Computed values

rev-vdW-DF2 gives the reaction RuF5* → RuF4* + F* on Al-terminated RuAl(100) precovered with 5.6 CH3 per nm² (1.07 nm² cell) (remark: this method missed its lab check on clean surfaces' barriers; the layer rearranges into a higher form than its reference, and a lower one may exist) an activation barrier from the adsorbed reactant of 0.57 eV, a reverse activation barrier from the separately adsorbed products of 2.18 eV and an energy of the transition state less that on the clean surface, both relative to the gas of 1.49 eV.
r2SCAN+rVV10//rev-vdW-DF2 predicts that the reaction ScCp3* → Sc(cyclo[CCHCHCHCH])Cp2* + H* on Al/Sc-terminated Al3Sc(111) precovered with 3.4 C2H5 per nm² (lateral cell area: 2.03 nm²) (remark: the same calculation in rev-vdW-DF2 missed its lab check on clean surfaces' barriers; the surface itself rearranges; the layer rearranges into a higher form than its reference, and a lower one may exist; any barrier to entering the layer is left out) has an energy of the transition state relative to the gas-phase reactant of 0.14 eV.
RPBE//rev-vdW-DF2 predicts that the reaction HCl* → Cl* + H* on Ni-terminated δ-Ni2Si(100) (axes b < a < c) precovered with 2.9 PF3 per nm² (lateral cell area: 1.05 nm²) (remark: any barrier to entering the layer is left out) has an energy of the transition state relative to the gas-phase reactant of 0.18 eV.
ωB97M-V/C-PCM//B3LYP-D4 gives aqueous-phase Si–O bond scission in the SiO2 model cluster Si(OSiH3)3-OH by H2O with the assistance of F⁻ (3 added explicit waters, c(etchant) = 1 mol/L, along the associative path) (remark: this method missed its lab check) a Gibbs energy barrier at 25 °C (largest rise from the reactants or any minimum reached first) of 68.0 kJ/mol and a log10 of the Eyring rate per bond in s⁻¹ (25 °C, 1 mol/L of etchant) of 0.9.
r2SCAN+rVV10 predicts that aniline adsorbed on bare tetragonal SrTiO3(001), TiO2-ended (adsorbed as the whole molecule, 0.83 per square nanometre) (remark: the real surface's reconstruction is left out) has a deformation energy of the surface of 0.15 eV, a deformation energy of the adsorbate of 0.03 eV, an interaction energy of the deformed adsorbate and surface of -1.70 eV and a nonlocal dispersion term of the adsorption energy of -0.46 eV.
r2SCAN meta-GGA gives Y on Hf's site next to a vacancy of O in monoclinic HfO2 [P21/c] (on the O site with 3 Hf neighbours at a mean 2.08 Å, net spin 0 μB at charge +1 and 1 μB at charge 0, in a metastable form at charge 0) (remark: this method missed its lab check) a transition level above valence band (+1/0) of 3.11 eV and a transition level below conduction band (+1/0) of 1.48 eV.
RPBE//rev-vdW-DF2 predicts that the reaction cyclo[CH2CH2CH2CH2CH]* → cyclo[CH2CH2CH2CHCH]* + H* on Al-terminated D023-ZrAl3(110) (remark: not checked against measurements) has a reaction energy (each species adsorbed separately) of 0.10 eV.
PBEsol on HSE06 geometries gives substitutional Ga on the Zr site adjacent to substitutional Ti on the Zr site in m-ZrO2 (charge 0, spin 1/2, about C1 symmetry, nucleus: O with 1 Ga at 1.92 Å, 1 Ti at 2.02 Å and 1 Zr at 2.13 Å, 2.49 Å from the atom with the most spin) (remark: a lower, rearranged state exists) an isotropic ¹⁷O hyperfine coupling a of -11.3 MHz, an axial ¹⁷O hyperfine coupling b (A∥ = a + 2b) of -12.2 MHz, a quadrupole coupling eQVzz/h of ¹⁷O of 3.78 MHz and a net spin on the atom (in its Voronoi cell) of 0.077 electrons.
RPBE//rev-vdW-DF2 predicts that the reaction Rh(cod)(Cp)* → Rh(Cp)* + cod* on Rh(100) (cod: 1,5-cyclooctadiene) (remark: a much lower path may exist; DFT didn't follow the whole path) has an activation barrier from the adsorbed reactant of 2.90 eV and an energy of the transition state relative to the gas-phase reactant of 2.63 eV.
LAK on r2SCAN geometries gives an O atom (bonded to 2 In and 1 Ga; 3.90 Å from the defect) at an O vacancy holding one H (charge -1; as H on metal; the missing O was bonded to 2 In and 2 Ga; nearest metals Ga at 2.3 Å, In at 2.3 Å, Ga at 2.5 Å, In at 2.7 Å and Ga at 2.8 Å) in amorphous In-Ga mixed oxide with a molar In-to-Ga ratio of 1:1 (remark: such values missed their lab check; a learned potential made the glass; it may ionize in a larger cell; metals trap two of the electrons, and in HSE06 such forms are almost never as stable as charge +1) a quadrupole coupling C_Q of ¹⁷O of 5.72 MHz.
ωB97M-V//ωB97X-D3(BJ) gives the reactant complex of the gas-phase ligand exchange HfH(CH3O)3 + BH3 → HfH2(CH3O)2 + BH2OCH3 (singlet) (remark: not checked against measurements) an enthalpy at 298 K relative to the separated reactants of -199.4 kJ/mol.
HSE06 hybrid DFT predicts that S on Si's site next to S on Si's site in diamond cubic Si [Fd-3m] (charge +1, spin 1/2, about D3d symmetry, nucleus: Si with 4 Si at 2.35 to 2.37 Å, 2.36 Å from the atom with the most spin, mean of 12 alike) (remark: probably depends on the cell's size; sensitive to the k-mesh) has a net spin on the atom (in its Voronoi cell) of 0.010 electrons, a net p spin on the atom (in its PAW sphere) of -0.001 electrons and a net d spin on the atom (in its PAW sphere) of 0.001 electrons.